Calculated properties

Within r²SCAN+rVV10 with HSE06 band edges, the SiGe(110) (F-43m)/CuAlS2(101) (I-42d) interface is found to have a VBO (SiGe relative to CuAlS2) of 1.23 eV and a CBO (SiGe relative to CuAlS2) of -0.899 eV.
Within r²SCAN+rVV10, a NbP(103) (I4_1md)/PtGe2(110) (Pnnm) junction is found to have a work of separation of 1.69 J/m², a minimum distance across the interface d_min of 2.34 Å and a contact potential difference of 0.614 eV.